Compound	Space group	Case	Theory	Remark	Ionization energy [eV]
MgZnO₂(112̄0)	P3m1	8.2 Å thick layer	DFT (LDA)	-	6.14
YF₃(010)	Pnma	10.4 Å thick layer	DFT-PBE	-	9.13
Sn₂SSe	Amm2	atomically thin sheet, 1L nanosheet	DFT (LDA)	doubtful	4.49
Li₂NbBiO₆(112̄0)	R3̄	10.4 Å thick layer	DFT-PBEsol	-	7.17
Cd₅S₃SeTe(112̄0)	R3m	4.2 Å thick layer	DFT-PBEsol	-	5.76
In₅PAs₄(100)	I4̄m2	8.6 Å thick layer	DFT-PBEsol	-	4.96
SbAsO4	-	F substituting for O (site 3 of 3) in a sheet, 1 in 16	DFT-r2SCAN	doubtful	6.24
InGaSeTe	R3m	atomically thin sheet, 3 monolayers	PBE+D3(BJ)	doubtful	5.51
InAlNSb(112̄0)	P3m1	5.8 Å thick layer	DFT-r2SCAN	-	4.88
In₃Al₂As₅(112̄0)	R3m	8.4 Å thick layer	DFT-PBEsol	-	5.11
GaAl₂Sb₃(010)	Imm2	13.2 Å thick layer	DFT-PBE	-	4.70
beta-Si3N4	P63/m	(0001) surface, 7.3 Å film	PBE0@PBE	-	7.06